Simulation summary

r²SCAN+U gives LiFeSb2O7 in Pnna a shear modulus G of 87 GPa and an E-modulus of 222 GPa.
the study of doping limits (r²SCAN, against HSE06's band edges) predicts that SnHfO4 in No. 10 has an EC − EF at the n-type doping limit of -1.11 eV.
r2SCAN predicts that Mn2Co3Si in Cmmm has an average volume per atom of 11 Å³/atom.
r²SCAN+U predicts that Mg3Ni(O2)4 in R-3 has an average volume per atom of 9 Å³/atom.
r2SCAN gives MgBa2O2F2 in No. 139 a ρ of 5.02 g/cc and a cohesive energy of the solid of 5.14 eV atom⁻¹.
r2SCAN gives the (010) surface of Pt3Ga2Si4 in Imm2 a vacuum work function of 4.9 eV.
r2SCAN predicts that Hf5In2B8 in P-6m2 has an average volume per atom of 12 Å³/atom.
HSE06 gives TaInBi2O7 in No. 74 a computed VBM–CBM gap of 3.2 eV. When TaInBi2O7 (Fd-3m) is measured, the band gap is 2.81 eV.
r2SCAN gives La2TeO6 in No. 4 a shear modulus G of 36 GPa and an E-modulus of 94 GPa.
r2SCAN gives BaLaSiO3N in P212121 a shear modulus G of 58 GPa and an E-modulus of 149 GPa.
r²SCANh predicts that Al16InCu7Ag8S32 in No. 8 has a computed VBM–CBM gap of 1.8 eV.
r2SCAN gives Fe15Al32 in P4/mmm (remark: the magnetic order is undecided) a largest site-resolved magnetic moment of 1.08 Bohr magnetons, a μ_0M_s of 0.03 T and an unsigned degree of spin polarisation at EF of 35 %.